r2SCAN meta-GGA gives tetragonal SnPd₃Sr₂Ge₄ in P4̄m2, #115 a R(450 nm) of 45 %, a R(550 nm) of 52 %, a R(633 nm) of 58 % and a R(650 nm) of 58 %. r2SCAN meta-GGA predicts that tetragonal AlCu₂AgSe₄ in I4̄2m, #121 has a width of the energy range where the principal components of Re ε differ in sign of 0.00 eV and a mean interband ε″ (800–2500 nm) of 13. r2SCAN meta-GGA predicts that monoclinic FeMnSc₂Si₂C in Cm, #8 has a C11 of 219 GPa, a C12 of 83.8 GPa, a C13 of 48.3 GPa, a C22 of 203 GPa, a C23 of 109 GPa and a C33 of 218 GPa. r2SCAN meta-GGA gives ZrTiNb14 in Cmmm a main component Vzz of the EFG tensor at Zr of 1.23 ×10²¹ V/m², an EFG asymmetry parameter η at the Zr site of 0.37, a Zr quadrupolar coupling constant CQ (absolute value) of 5.22 MHz, a highest Zr NQR frequency of 1.53 MHz, a main component Vzz of the EFG tensor at Ti of 0.76 ×10²¹ V/m² and an EFG asymmetry parameter η at the Ti site of 0.48.